| Crystal | Symmetry | Case | expt. | Method | Remark | Result |
|---|---|---|---|---|---|---|
| Cs2ZnH4 | I4/mmm | - | - | WC | - | mean atomic volume 17.5 Å^3/atom |
| germanium diselenide | Pa-3 | - | GeSe2 (P21/c): band gap = 2.5 eV (crystalline) | DFT-HSE06 | doubtful | theoretical smallest direct gap 0.691 eV |
| MgDyAlPb2 | P3m1 | - | - | HISS | - | magnetic moment 0.86 μB per atom |
| europium disilicide | P6/mmm | - | - | PBEsol+SOC | not the ground state | magnetic moment 2.25 μB per atom |
| ZnGaAlSeTe3 | P1 | - | - | DFT-r2SCAN | - | average electron effective mass 0.41 m_e |
| Cs3RbSr2Ca2As4 | Fmm2 | - | - | r2SCAN+D3(BJ) | - | average electron effective mass 0.25 m_e |
| ZrTe2 | C2/m | - | - | DFT (LDA) | - | electronic DOS in a window of about ±0.2 eV centered on the Fermi energy 0.325 states/eV per atom |
| NiAl4 | R-3m | - | - | DFT-r2SCAN | without LO-TO splitting | maximum zone-center phonon frequency (no LO-TO splitting) 347 cm^-1 |
| Ga3Al4As7 | I-4m2 | - | - | DFT-PBEsol | - | theoretical smallest direct gap 1.132 eV |
| RbHS | Cmcm | +2% biaxial strain in the (001) plane, other dimensions held | - | RS-DDH | - | theoretical E_gap 5.67 eV |
| InSbO2 | R-3m | - | - | optB86b-vdW | - | electronic DOS in a window of about ±0.2 eV centered on the Fermi energy 0.160 states/eV per atom; Fermi-surface average of vF 11.92 10⁵ m/s |
| sinoite (disilicon dinitride oxide) | - | ε = -1.5% along [001], all other strain components zero | - | PET-OMat-S (machine-learned potential) | - | strain energy 2.705 meV per atom; uniaxial stress (tension positive) -4.747 GPa |
| Ru2Ni | P-62m | - | - | DFT-PBEsol | - | electronic DOS in a window of about ±0.2 eV centered on the Fermi energy 1.147 states/eV per atom; polycrystalline shear modulus in the Voigt-Reuss-Hill approximation 137.6 GPa; Young's modulus (Voigt–Reuss–Hill average) 359.3 GPa; elastic stiffness c11 504.8 GPa; elastic stiffness c12 217.2 GPa; elastic stiffness c13 193.3 GPa |
| Hf2N2Te | P63/mmc | - | - | DFT-HSE06 | - | theoretical E_gap 0.00 eV |
| HfNbP2 | R3m | - | - | optB88-vdW | - | electronic DOS in a window of about ±0.2 eV centered on the Fermi energy 0.586 states/eV per atom; Fermi-surface average of vF 3.993 10⁵ m/s; Drude plasma energy ħω_p averaged over directions 4.005 eV; intraband plasma frequency ωp (E ∥ ab) 3.810 eV; c-axis Drude plasma frequency 4.367 eV; direction-averaged resistivity scaling figure of merit (ρ0λ) 13.08 10⁻¹⁶ Ω m² |
| GeSi3 | P2/m | -0.5% biaxial strain in the (010) plane | - | GFN1-xTB (tight binding) | - | strain energy 0.576 meV per atom; average in-plane stress (σxx + σyy)/2 (tensile > 0) -0.818 GPa |
| HfSnS2Se2 | P-3m1 | -1.5% biaxial strain in the (0001) plane | - | rSCAN | - | theoretical E_gap 0.31 eV |
| VMoSi2 | Pmm2 | - | - | DFT (LDA) | - | electronic DOS in a window of about ±0.2 eV centered on the Fermi energy 0.661 states/eV per atom; Fermi-surface average of vF 3.766 10⁵ m/s |
| CdZnSi2SbP3 | P1 | - | - | r2SCAN+SOC | - | energy of mixing ΔE_mix (reference states: CdZnSi2P4 and CdZnSi2Sb4, both in space group I-4) 41.97 meV per atom |
| Cu2In4SbPTe4 | C222 | - | - | DFT-r2SCAN | - | unit-cell edge length a 6.247 Å; b 18.64 Å; c 6.243 Å; theoretical density 5.708 g/cc; ⟨dNN⟩ 2.605 Å |
| SrLaZnIn | F-43m | - | - | DFT-PBEsol | - | electron-phonon resistivity at 300 K 75.5 μΩ cm |
| Y2CuIn | Fm-3m | - | - | DFT-PBEsol | - | bulk modulus B 70 GPa |
| Cu2ZnBr4 | I-42m | - | - | GFN1-xTB (tight binding) | - | polycrystalline shear modulus in the Voigt-Reuss-Hill approximation 7.93 GPa; Young's modulus (Voigt–Reuss–Hill average) 20.82 GPa; elastic stiffness c11 23.02 GPa; elastic stiffness c12 14.55 GPa; elastic stiffness c13 15.89 GPa |
| CdMgSTe | Pmm2 | -2.25% biaxial strain in the (100) plane, other dimensions held | - | DFT-HSE06 | - | theoretical smallest direct gap 1.886 eV |